r2SCAN+D4 run on AgBr2Li4N [R-3m, #166] finished: harmonic mean of the directional hole effective masses = 0.990 m_e
rigid-ion Morse (force field) run on pseudobrookite-type O5Sc2Ti finished: B0 = 177 GPa
HSE06+D3(BJ) run on FLiO3Se [C2/m, #12] finished: electron band mass = 0.74 m_e
rVV10 run on InS3Sb [Cmc21, #36], same cell size and shape as InSbSe3 finished: calculated minimum direct band gap = 0.979 eV
HSE06 run on MgSnAs2 [Pna21], on the lattice of MgGeAs2 finished: softest optical mode frequency at q = 0 (negative if unstable) = 32.54 cm^-1
rVV10 run on AlCuGa [I4mm, #107] finished: E_form = -0.02 eV per atom
BLYP run on Au2CaPt [P4/mmm, #123] finished: electronic DOS in a window of about ±0.2 eV centered on the Fermi energy = 0.257 states/eV per atom, mean magnitude of the group velocity on the Fermi surface = 7.740 10⁵ m/s, orientationally averaged unscreened plasma frequency = 5.236 eV, Drude plasma frequency for light polarized in the basal plane = 5.529 eV, Drude plasma energy ħω_p along the c axis = 4.595 eV, (ρλ)_avg over directions = 19.18 10⁻¹⁶ Ω m²
PBEsol run on Nb3Sn2V [Amm2, #38] finished: E_form = -0.15 eV per atom
r²SCAN run on ZnO [R3m], +1.5% uniaxial strain along [0001] finished: lattice parameter a = 3.221 Å, c lattice constant = 23.93 Å, ρ = 5.654 g/cm3, average nearest-neighbor distance = 1.978 Å, shortest Zn–neighbor distance in the first coordination shell = 1.978 Å, first-shell Zn bond distance (max.) = 1.988 Å [measured: unstrained ZnO (zincite, P63mc): density 5.606 g/cm³]
PET-OMat-S (machine-learned potential) run on Fe3Ga [Immm, #71], +2% [010] uniaxial strain, lateral dimensions fixed (remark: without LO-TO splitting) finished: highest Γ-point phonon frequency = 268 cm^-1
HSE06 run on CMoNNb [R3m, #160] finished: softest optical mode frequency at q = 0 (negative if unstable) = 168.4 cm^-1
PBEsol run on GaMnO3 [P63/mmc, #194] finished: ρ = 5.543 g/cm3, average nearest-neighbor distance = 1.952 Å, lattice parameter a = 3.199 Å, c lattice constant = 11.68 Å, ⟨d⟩ from the Mn site to its 6 NNs = 2.061 Å
PBEsol run on C3Si2Zr [Imm2, #44], +3% uniaxial strain parallel to [010] finished: volume = 12.1 Å3/atom
HISS run on GaLaTe2 [Pmc21, #26] finished: calculated energy band gap = 1.37 eV
r²SCAN run on HfNbO4 [I41md, #109] (remark: doubtful: two programs disagree under PBEsol) finished: E_form = -3.19 eV per atom
r²SCAN run on NbRuRhPt [Pmmm], on the lattice of MoRuRhPt finished: average nearest-neighbor distance = 2.693 Å, ⟨d⟩ from the Nb site to its 12 NNs = 2.729 Å
rVV10 run on W3MoS4Te4 [P3m1], -1% biaxial strain in the (0001) plane finished: softest optical mode frequency at q = 0 (negative if unstable) = 14.46 cm^-1
G0W0+BSE run on MgO2Zn [P4/mmm, #123], 1/1 SL finished: refractive index n at 589 nm with electron-hole interaction = 1.929
PBEsol+D3(BJ) run on CuGaHg2Te4 [I-4, #82] (remark: doubtful: it includes the strain energy of another functional's geometry) finished: E_form = -0.11 eV per atom
HSE06 run on Rb3SeTaTe3 [R3m, #160], same cell size and shape as K3TaSeTe3 finished: calculated energy band gap = 2.09 eV
PBEsol run on Al2GaIn2P5 [I-4m2, #119], [110], [001] shear strain component = +0.75% finished: strain energy Es = 0.204 meV per atom, tangential stress = 0.392 GPa
PBEsol run on Ba2Ni2O7SSr4 [P-1, #2] finished: ρ = 5.228 g/cm3, average nearest-neighbor distance = 2.195 Å, lattice parameter a = 6.850 Å, b-axis lattice constant = 6.922 Å, c lattice constant = 6.951 Å, average O nearest-neighbor distance = 1.931 Å
mBJ run on Pb4SSe2Te [P2/m, #10], ε_biax = -1.6% in the (001) plane finished: calculated minimum direct band gap = 0.646 eV
r²SCAN run on HfZrTi2As2 [I4mm], at 10 GPa finished: electronic DOS in a window of about ±0.2 eV centered on the Fermi energy = 0.433 states/eV per atom